First-principles data

crystal  space group  case  functional  remark  result
theta-Al2O3  -  missing Al atom (V_Al), charge -1, spin 1, on the Al site with 4 O at a mean 1.77 Å, about C2h symmetry, nucleus: Al with 4 O at 1.75 to 1.80 Å, 4.33 Å from the atom with the most spin, mean of 4 alike  PBEsol on HSE06 geometries  the isotropic part lacks core polarization  isotropic ²⁷Al hyperfine coupling a 0.29 MHz; axial ²⁷Al hyperfine coupling b (A∥ = a + 2b) 0.15 MHz
dissociation step SiCl(a) → Cl(a) + Si(a) on PtSi(011) (Si-terminated, b < a < c)  -  -  rev-vdW-DF2  this method missed its lab check  activation barrier from the adsorbed reactant 0.35 eV
monoclinic Ga2O3  -  pair made of a missing Ga atom and F at the O position (V_Ga–F_O), charge 0, spin 1, on the Ga site with 4 O at a mean 1.84 Å and the O site with 3 Ga at a mean 1.91 Å, about C1 symmetry, nucleus: Ga with 6 O at 1.89 to 2.03 Å, part of the defect, 3.69 Å from the atom with the most spin  DD-PBE0 on HSE06 geometries  the isotropic part lacks core polarization  isotropic ⁶⁹Ga hyperfine coupling a -45.4 MHz; axial ⁶⁹Ga hyperfine coupling b (A∥ = a + 2b) -1.24 MHz
a-InGaZnO4 (cooled at 3 K/ps) with interstitial H  -  defect charge -1, In–H bond of 1.82 Å, H to nearest O 2.57 Å  r²SCAN  a learned potential made the glass; this method's wavenumbers just missed their lab check  highest harmonic wavenumber of H 1430 cm-1; Bader charge of H -0.44 e
H_O defect, a single H in place of O, in a-In2O3  -  mean value over the sites  DD-PBE0 + transition-state theory with r2SCAN prefactors  a learned potential made the glass; not checked against measurements; in r2SCAN it would probably ionise first at some sites  log10 of the lowest-barrier hop's rate per second (charge +1, from H on metal to a hydroxyl, at 100 °C) -2.4; log10 of the lowest-barrier hop's rate per second (charge +1, from H on metal to a hydroxyl, at 250 °C) 2.0; log10 of the lowest-barrier hop's rate per second (charge +1, from H on metal to a hydroxyl, at 400 °C) 4.5
asymmetric 27.8° grain boundary (2 -8 7)/(-10 4 1) (Σ13) in fluorite NiSi2  -  -  PBEsol  not checked against measurements  grain boundary energy 1.1 J/m²
cubic Al3Sc  Pm-3m  Fe at the Al position (Fe_Al)  RPBE on r2SCAN geometries  not checked against measurements  solution energy (against bulk Fe and bulk Al) 0.32 eV
gaseous CuBr  -  name: copper monobromide  r2SCAN-D4//ωB97X-D3(BJ)  not checked against measurements; includes a large, rough spin-orbit shift  adiabatic ionization energy 9.39 eV
F–Lu pair (neutral atoms, isolated)  -  lowest-lying state found, classical elastic scattering, repulsive part of the interaction, Lu initially at rest, vs. F lab kinetic energy  scalar-relativistic r2SCAN  not checked against measurements  nuclear stopping cross section (at 111 eV) 56.2 eV Å²; nuclear stopping cross section (at 333 eV) 104 eV Å²; nuclear stopping cross section (at 1109 eV) 186 eV Å²; nuclear stopping cross section (at 3326 eV) 275 eV Å²
methylated silica glass (SiCOH) with three Si atoms per methyl group (simulation cell Si30C10O55H30)  -  one CO2 molecule, at one cell's bottleneck, in a ring of 11 Si and 11 O atoms, centred 1.64 Å from the nearest atom of the undisturbed glass, closest contact O to H 2.38 Å, at the transition state  r2SCAN+rVV10  the glass is a bond-switching model  harmonic wavenumber of the guest with the glass held still (highest mode) 2410 cm-1; harmonic wavenumber of the guest with the glass held still (2nd highest mode) 1350 cm-1; harmonic wavenumber of the guest with the glass held still (3rd highest mode) 640 cm-1; harmonic wavenumber of the guest with the glass held still (4th highest mode) 630 cm-1; harmonic wavenumber of the guest with the glass held still (5th highest mode) 190 cm-1; harmonic wavenumber of the guest with the glass held still (6th highest mode) 160 cm-1
M-phase (P21/c) HfO2 (100) film with 6 layers of metal ions and vacuum on both sides  -  clean film held at -1.5% biaxial lattice strain  r2SCAN+rVV10  not checked against measurements  mean cation Bader charge in cation layer 1 (counted from the surface, mean of both faces) 2.57 e; mean cation Bader charge in cation layer 2 (counted from the surface, mean of both faces) 2.64 e; mean cation Bader charge in cation layer 3 (counted from the surface, mean of both faces) 2.65 e
gas-phase dissociation TeMe(SMe) → TeMe + SMe  -  -  ωB97M-V//ωB97X-D3(BJ)  not checked against measurements  bond dissociation energy at 0 K 2.09 eV